According to RPBE on rescaled rev-vdW-DF2 geometries, Pd(111) with one top-layer Pd atom replaced by Ta (remark: the same calculation in rev-vdW-DF2 missed its lab check on pure metals) has a substitution energy (Ta taken from solid Ta, Pd returned to solid Pd) of -2.14 eV and a segregation energy (from the like site 4.5 Å deep, negative if this site is favored) of 0.89 eV.
According to rev-vdW-DF2, the Al-terminated Al$_{3}$Ti(110) slab with N substituted at one Al site 4.0 Å below the surface (N relaxes off the site) (remark: this method missed its lab check on pure metals) has a substitution energy (N taken from gaseous NH3 minus 3/2 H2, Al returned to solid Al) of 1.02 eV.
According to rev-vdW-DF2, W in place of one Si atom 3.2 Å below the Si-terminated Mo3Si(110) surface (remark: this method missed its lab check on pure metals) has a substitution energy (W taken from solid W, Si returned to solid Si) of 2.06 eV.
According to BEEF-vdW on rescaled rev-vdW-DF2 geometries, a single C dopant replacing a host atom 4.6 Å under the Mo(100) surface (C relaxes off the site) (remark: the same calculation in rev-vdW-DF2 missed its lab check on pure metals) has a substitution energy (C taken from gaseous CH4 minus 2 H2, Mo returned to solid Mo) of 3.87 eV.
At the r2SCAN+rVV10 on rescaled rev-vdW-DF2 geometries level, Pt(111) with one top-layer Pt atom replaced by Si (remark: the same calculation in rev-vdW-DF2 missed its lab check on pure metals) shows a substitution energy (Si taken from solid Si, Pt returned to solid Pt) of -1.60 eV and a segregation energy (from the like site 4.6 Å deep, negative if this site is favored) of -0.16 eV.
At the rev-vdW-DF2 level, a single Mn dopant replacing a host atom 4.1 Å under the Cu(111) surface (remark: this method missed its lab check on pure metals) shows a substitution energy (Mn taken from a free Mn atom, Cu returned to solid Cu) of -3.43 eV.
According to BEEF-vdW on rescaled rev-vdW-DF2 geometries, Si_Al in Al$_{3}$Sc(111) (Al/Sc-terminated, site depth 4.9 Å) (remark: the same calculation in rev-vdW-DF2 missed its lab check on pure metals) has a substitution energy (Si taken from solid Si, Al returned to solid Al) of 0.16 eV.
According to RPBE on rescaled rev-vdW-DF2 geometries, Hf in place of one Si atom in the top plane of the Si-terminated TaSi2(10-12) surface (remark: the same calculation in rev-vdW-DF2 missed its lab check on pure metals) has a substitution energy (Hf taken from solid Hf, Si returned to solid Si) of 1.16 eV and a segregation energy (from the like site 4.2 Å deep, negative if this site is favored) of -0.43 eV.
At the r2SCAN+rVV10 on rescaled rev-vdW-DF2 geometries level, Zn substituting for one Ru atom in the outermost plane of stepped Ru(10-15) (remark: the same calculation in rev-vdW-DF2 missed its lab check on pure metals) shows a substitution energy (Zn taken from solid Zn, Ru returned to solid Ru) of -1.22 eV and a segregation energy (from the like site 3.9 Å deep, negative if this site is favored) of -1.56 eV.
According to rev-vdW-DF2, B in place of one Rh atom 0.8 Å below the Si-terminated MnP-type RhSi(011) surface (axes b < a < c, B relaxes off the site) (remark: this method missed its lab check on pure metals) has a substitution energy (B taken from gaseous BH3 minus 3/2 H2, Rh returned to solid Rh) of 1.77 eV and a segregation energy (from the like site 3.3 Å deep, negative if this site is favored) of -0.61 eV.
At the BEEF-vdW on rescaled rev-vdW-DF2 geometries level, a single C dopant replacing a host atom 4.6 Å under the W(100) surface (C relaxes off the site) (remark: the same calculation in rev-vdW-DF2 missed its lab check on pure metals) shows a substitution energy (C taken from gaseous CH4 minus 2 H2, W returned to solid W) of 4.34 eV.
According to RPBE on rescaled rev-vdW-DF2 geometries, Al substituting for one Ir atom in the outermost plane of stepped Ir(211) (remark: the same calculation in rev-vdW-DF2 missed its lab check on pure metals) has a substitution energy (Al taken from solid Al, Ir returned to solid Ir) of -2.03 eV and a segregation energy (from the like site 4.6 Å deep, negative if this site is favored) of -0.72 eV.
At the rev-vdW-DF2 level, the Si-terminated C54-TiSi$_{2}$(111) slab with one Mg-for-Si substitution in its top atomic layer (axes a < b < c, Mg relaxes off the site) (remark: this method missed its lab check on pure metals; the clean surface is partly reconstructed) shows a substitution energy (Mg taken from solid Mg, Si returned to solid Si) of 0.17 eV and a segregation energy (from the like site 4.4 Å deep, negative if this site is favored) of -1.18 eV.
At the rev-vdW-DF2 level, substitutional S at the Si site 0.3 Å below the Ni/Si-terminated NiSi(111) surface (axes b < a < c) (remark: this method missed its lab check on pure metals) shows a substitution energy (S taken from gaseous H2S minus H2, Si returned to solid Si) of -0.54 eV and a segregation energy (from the like site 4.9 Å deep, negative if this site is favored) of -1.36 eV.
According to BEEF-vdW on rescaled rev-vdW-DF2 geometries, the Si-terminated CoSi$_{2}$(111) slab with B substituted at one Si site 1.5 Å below the surface (remark: the same calculation in rev-vdW-DF2 missed its lab check on pure metals; the thin clean slab is slightly more stable with its upper planes slid) has a substitution energy (B taken from gaseous BH3 minus 3/2 H2, Si returned to solid Si) of 0.55 eV.
According to rev-vdW-DF2, Ga in place of one Mo atom 1.1 Å below the Si-terminated tetragonal MoSi2(112) surface (Ga relaxes off the site) (remark: this method missed its lab check on pure metals) has a substitution energy (Ga taken from gaseous GaH3 minus 3/2 H2, Mo returned to solid Mo) of 1.08 eV and a segregation energy (from the like site 5.0 Å deep, negative if this site is favored) of -1.08 eV.
According to BEEF-vdW on rescaled rev-vdW-DF2 geometries, O_Al in CoAl(110) (top surface layer, Al/Co-terminated) (O relaxes off the site) (remark: the same calculation in rev-vdW-DF2 missed its lab check on pure metals; metastable, as the impurity lies lower away from the site) has a substitution energy (O taken from gaseous H2O minus H2, Al returned to solid Al) of 2.46 eV and a segregation energy (from the like site 4.1 Å deep, negative if this site is favored) of -2.13 eV.
According to RPBE on rescaled rev-vdW-DF2 geometries, substitutional Br at the Ni site 4.2 Å below the Al/Ni-terminated NiAl(110) surface (remark: the same calculation in rev-vdW-DF2 missed its lab check on pure metals) has a substitution energy (Br taken from gaseous HBr minus ½ H2, Ni returned to ferromagnetic solid Ni) of 5.27 eV.
According to rev-vdW-DF2, Sb in place of one Nb atom 4.6 Å below the Nb(110) surface (remark: this method missed its lab check on pure metals) has a substitution energy (Sb taken from gaseous SbH3 minus 3/2 H2, Nb returned to solid Nb) of -2.30 eV.
According to RPBE on rescaled rev-vdW-DF2 geometries, Zn in place of one Al atom 4.7 Å below the Al-terminated θ-CuAl2(001) surface (remark: the same calculation in rev-vdW-DF2 missed its lab check on pure metals) has a substitution energy (Zn taken from solid Zn, Al returned to solid Al) of 0.24 eV.
At the PBEsol on r2SCAN geometries level, Si on W's site in amorphous W36Si14N50 (mean over sites) (remark: not checked against measurements; a learned potential made the glass; the glass settled further at some sites) shows a substitution energy (against bulk Si and bulk W) of -0.28 eV.
At the RPBE on rescaled rev-vdW-DF2 geometries level, W_Pt in PtSi(011) (Si-terminated, site depth 4.0 Å) (axes b < a < c) (remark: the same calculation in rev-vdW-DF2 missed its lab check on pure metals) shows a substitution energy (W taken from solid W, Pt returned to solid Pt) of 1.50 eV.
At the RPBE on rescaled rev-vdW-DF2 geometries level, B_Ni in FM Ni(100) (site depth 5.2 Å) (remark: the same calculation in rev-vdW-DF2 missed its lab check on pure metals) shows a substitution energy (B taken from gaseous BH3 minus 3/2 H2, Ni returned to ferromagnetic solid Ni) of -0.06 eV.
At the RPBE on rescaled rev-vdW-DF2 geometries level, Zn in place of one Si atom 4.4 Å below the Co/Si-terminated CoSi(100) surface (remark: the same calculation in rev-vdW-DF2 missed its lab check on pure metals; the clean slab may be magnetic) shows a substitution energy (Zn taken from solid Zn, Si returned to solid Si) of 1.22 eV.
According to RPBE on rescaled rev-vdW-DF2 geometries, Ni in place of one Si atom in the top plane of the Ru/Si-terminated CsCl-type RuSi(110) surface (remark: the same calculation in rev-vdW-DF2 missed its lab check on pure metals) has a substitution energy (Ni taken from ferromagnetic solid Ni, Si returned to solid Si) of 1.53 eV and a segregation energy (from the like site 4.2 Å deep, negative if this site is favored) of 0.16 eV.
At the RPBE on r2SCAN geometries level, Si on Ta's site in amorphous Ta50Si20N30 (mean over sites) (remark: not checked against measurements; a learned potential made the glass) shows a substitution energy (against bulk Si and bulk Ta) of 1.43 eV.
According to RPBE on rescaled rev-vdW-DF2 geometries, Ge in place of one Rh atom 4.3 Å below the Rh(111) surface (remark: the same calculation in rev-vdW-DF2 missed its lab check on pure metals) has a substitution energy (Ge taken from solid Ge, Rh returned to solid Rh) of -0.57 eV.
At the BEEF-vdW on rescaled rev-vdW-DF2 geometries level, Sn_Ir in IrSi(011) (Si-terminated, site depth 3.5 Å) (axes b < a < c) (remark: the same calculation in rev-vdW-DF2 missed its lab check on pure metals; a whole plane shifted sideways, so it may depend on the slab's size; metastable, as a structure with a displaced host atom lies lower) shows a substitution energy (Sn taken from solid α-Sn, Ir returned to solid Ir) of 2.28 eV.
At the rev-vdW-DF2 level, copper substituted for one aluminum atom 5.5 Å beneath the aluminum-terminated (110) surface of gamma TiAl (indices of the four-atom cell) (remark: this method missed its lab check on pure metals) shows a substitution energy (Cu taken from solid Cu, Al returned to solid Al) of 0.69 eV.
According to r2SCAN+rVV10 on rescaled rev-vdW-DF2 geometries, the Al-terminated RuAl(100) slab with Zr substituted at one Al site 2.8 Å below the surface (remark: the same calculation in rev-vdW-DF2 missed its lab check on pure metals) has a substitution energy (Zr taken from solid Zr, Al returned to solid Al) of 0.11 eV and a segregation energy (from the like site 5.8 Å deep, negative if this site is favored) of 0.18 eV.
According to r2SCAN+rVV10 on rescaled rev-vdW-DF2 geometries, Si in place of one Al atom in the top plane of the Al/Rh-terminated RhAl(110) surface (remark: the same calculation in rev-vdW-DF2 missed its lab check on pure metals) has a substitution energy (Si taken from solid Si, Al returned to solid Al) of 0.28 eV and a segregation energy (from the like site 4.3 Å deep, negative if this site is favored) of -0.53 eV.
At the rev-vdW-DF2 level, B in place of one Ti atom in the top plane of the Ti(0001) surface (remark: this method missed its lab check on pure metals; magnetic, but relaxed without spin) shows a substitution energy (B taken from gaseous BH3 minus 3/2 H2, Ti returned to solid Ti) of -1.13 eV and a segregation energy (from the like site 4.5 Å deep, negative if this site is favored) of -0.39 eV.